Computed values

| crystal | symmetry | system | method | remark | result |
|---|---|---|---|---|---|
| scission of the Si-N bond of SiH(OH)2-NHSiH3 (a Si3N4 model cluster) by H2F3⁻ in aqueous solution | - | 3 extra explicit H2O, [etchant] = 1 M, associative pathway | LC-ωPBE-D3(BJ)/SMD//B3LYP-D4 | this method missed its lab check; in ωB97M-V/SMD it lies below a neighboring minimum, so is no barrier from that side | ΔG‡(TS2) with respect to the separated reactants for Si–N bond scission at 25 °C -3.2 kJ/mol |
| amorphous Ga-Zn oxide (Ga:Zn = 5:1) | - | H atom (neighbours Ga at 1.55 Å (which has 3 O), Ga at 2.17 Å (3 O); nearest O at 2.43 and 2.49 Å; H at 2.13 Å) at an O vacancy holding two H (charge 0; as two H on metals; the missing O was bonded to 3 Ga; nearest metals Ga at 1.7 Å, Ga at 1.9 Å, Ga at 2.3 Å, Ga at 3.3 Å and Ga at 3.4 Å) | DFT-r2SCAN | such values missed their lab check, which had only other elements; a learned potential made the glass | ²H quadrupole coupling C_Q (eQV_zz/h) 0.080 MHz; EFG tensor asymmetry 0.19 |
| m-hafnium dioxide | - | complex formed by a F-for-O substitution and an Y-for-Hf substitution, charge -1, spin 1/2, on the O site with 3 Hf at a mean 2.08 Å, about C1 symmetry, nucleus: O with 4 Hf at 2.12 to 2.29 Å, 2.12 Å from the atom with the most spin | r²SCAN on HSE06 geometries | - | eQV_zz/h at the ¹⁷O nucleus 0.32 MHz; Voronoi atomic spin population ρ 0.085 electrons |
| [TiCl3(H2O)3]⁺/⁰ couple in water | - | - | r²SCAN-D4/SMD//B3LYP-D4 with no outer waters and a literature proton hydration energy | the same calculation in ωB97M-V/SMD missed its lab check; the method's mean absolute error on like measurements is 0.26 V | E° vs SHE 0.31 V |
| GaAs(110) clean surface | - | reaction Ga(CH3)3(g) → Ga(CH3)2* + CH3* (dissociative adsorption; Ga(CH3)2 goes to the As atom and CH3 to the Ga atom) at two top atoms that face each other across a trough (bare Ga and bare As), surface cell area 1.35 nm² | rev-vdW-DF2//r²SCAN+rVV10 | not checked against measurements | energy change on going from the separated reactants to the product -0.87 eV |
| reaction Al(dmap)Cl2* → Al(dmap)Cl* + Cl* on Al/Cu-terminated η2-CuAl(001) (axes b < c < a) | - | dmap: 1-dimethylamino-2-propoxide | RPBE//rev-vdW-DF2 | - | forward barrier E_a,fwd, referenced to the adsorbed reactant 0.14 eV; E_TS relative to the gas-phase reactant -0.27 eV |
| a shorted capacitor of tetragonal (P4mm) PbZr0.5Ti0.5O3 (001) between Ni(001) electrodes | - | 17 cation planes thick, ending in (Zr,Ti)O2, ordered alloy, fcc Ni strained to fit the film, abrupt single-domain model | LDA on r²SCAN+rVV10 geometries | not checked against measurements; carriers spilled into the film in r2SCAN+rVV10, so barriers and fields reflect a pinned band edge, not the interface | E_⊥ in the film (normal to the film plane, negative if opposing P) -4.2 MV/cm |
| hafnium diboride | P6/mmm | Nb interstitial migration | DFT-r2SCAN | not checked against measurements | migration barrier within the (001) plane 1.75 eV; E_m (3D) 1.84 eV; energy cost of the true interstitial over the most stable form, where it replaces a host atom on its site 0.49 eV; interstitial migration energy E_m along a path that never takes a substitutional site 1.26 eV |
| Si dangling bond (backed by three O) with Al in place of the Si near the interface of SiO2 on Si0.75Ge0.25(001) strained to Si | - | at a depth of 3.6 Å in amorphous SiO2 from interface 2 | HISS | one site in one model; shallow levels aren't counted | thermodynamically stable charge state for all Fermi levels in the Si0.75Ge0.25 gap 0.00 e |
| SiH3Cl* → SiH2Cl* + H* over Si-terminated tetragonal WSi2(112) in the presence of 4.8 CH3 per nm² | - | 1.24 nm² surface supercell | harmonic transition-state theory on r²SCAN+rVV10//rev-vdW-DF2 | the same calculation in rev-vdW-DF2 missed its lab check on clean surfaces' barriers; the surface itself rearranges; the layer rearranges into a higher form than its reference, and a lower one may exist | 200 °C forward rate constant, log10(k/s⁻¹) -2.1; 300 °C forward rate constant, log10(k/s⁻¹) 0.4; 400 °C forward rate constant, log10(k/s⁻¹) 2.2; 300 °C reverse rate constant per site at unit coverages, log10(k/s⁻¹) -1.5; log10(reaction probability per collision from the gas) at 300 °C, site blocking by the layer ignored -13.1 |
| gallium(III) antimonide | - | complex formed by H at an interstitial site and H at an interstitial site, charge 0, C1 but nearly Cs symmetry, local vibrational mode: the 4th highest of 4, mainly a rattling of the whole H2 molecule | DFT-r2SCAN | - | wave number within the harmonic approximation 580 cm^-1; harmonic vibrational frequency of the doubly deuterated defect (both H → D) 413 cm^-1 |
| α-quartz SiO2(0001) with 9.7 geminal silanols per nm² | - | band of the antisymmetric Si-O stretch of OH bonded to Si (mixed with the bend of OH bonded to Si; 2 modes per cell) at the reacting site before the step O-H* + HfCl4 → O-HfCl3* + HCl, 1.4 nm² cell | r²SCAN+rVV10 | such values missed their lab check in r2SCAN+rVV10 | intensity-weighted average harmonic wavenumber 960 cm^-1; harmonic frequency ω of the deuterated analog (D for H) 967 cm^-1 |
| amorphous In-Ga-Zn-O (In:Ga:Zn = 4:1:1) | - | O atom (bonded to 3 In and 1 Ga; 3.39 Å from the defect) at interstitial H (charge +1; as a hydroxyl; nearest metals Ga at 2.3 Å, Ga at 2.6 Å, In at 2.7 Å, Zn at 3.2 Å and In at 3.2 Å) | DFT-r2SCAN | not checked against measurements; a learned potential made the glass; without the cell's charged background, about 0.2 eV higher per unit of positive charge; with the core hole its sign may differ | initial-state oxygen 1s core-electron binding energy minus its mean value in the film without defects 0.24 eV; initial-state chemical shift of the O 1s XPS binding energy from the same atom's defect-free value -0.01 eV |
| gallium(III) nitride | - | complex formed by a Mn-for-Ga substitution and a Zn-for-Ga substitution, charge -1, spin 2, about Cs symmetry, nucleus: Mn with 4 N at 1.89 to 2.01 Å, part of the defect and with the most spin | DFT-HSE06 | transition-metal guests' couplings missed their lab check; the orbital term is left out, and may be large | lowest-magnitude ⁵⁵Mn principal HFCC A_ii -66.7 MHz; intermediate-magnitude principal value of the ⁵⁵Mn hyperfine tensor -96.2 MHz; strongest principal component of the manganese-55 hyperfine interaction -146 MHz; core-polarization (CP) term of the ⁵⁵Mn isotropic HFCC -237 MHz |
| bilayer of BiTeI (Te-Bi-I from the bottom) in AbC AbC stacking | - | bottom-up stacking notation, uppercase anions | DFT (LDA) | not checked against measurements | vertical distance between the nearest atomic planes of adjacent layers 2.969 Å; out-of-plane potential difference (top minus bottom, in vacuum) -675.5 mV; interlayer shear mode of rigid layers 14.9 cm^-1; layer-breathing mode (LBM) frequency for rigid layers 24.2 cm^-1 |
| amorphous indium zinc oxide with an atomic In:Zn ratio of 2:1 | - | In atom (bonded to 5 O; 3.97 Å from the defect) at two interstitial H from a split H2 (charge 0; as one H on metal and a hydroxyl; the metals nearest to either H are Zn at 1.6 Å, Zn at 1.7 Å, In at 2.6 Å, Zn at 2.6 Å and In at 2.6 Å) | DFT-r2SCAN | not checked against measurements; a learned potential made the glass; with the core hole its sign may differ | initial-state indium 1s core-electron binding energy minus its mean value in the film without defects 0.38 eV; initial-state chemical shift of the In 1s XPS binding energy from the same atom's defect-free value -0.07 eV |